Formula; Case; Method; Remark; A_iso(⁶⁹Ga) [MHz]; Dipolar hyperfine coupling T(⁶⁹Ga) (A∥ = A_iso + 2T) [MHz]
wurtzite GaN; Mn_Ga–Li_i pair, charge +1, spin 2, about C1 symmetry, nucleus: Ga with 4 N at 1.89 to 2.01 Å and 1 Li at 2.33 Å, 3.4 Å from the atom with the most spin; r2SCAN on HSE06 geometries; "the isotropic part lacks core polarization; in a test radical the isotropic part was over 25% off the all-electron value"; 22.0; 1.06